compound & symmetry & system & method & m$_h$* (harmonic average over directions) [m_0] & observed \\
\hline
orthorhombic tin monoselenide (SnSe) & Cmcm, no. 63 & -1% uniaxial deformation along [100] & r2SCAN & 0.136 & unstrained SnSe (orthorhombic, Pnma): hole mass = 0.15 m_e (density-of-states) \\
In2S3 & Cc & - & rev-vdW-DF2 & 0.605 & - \\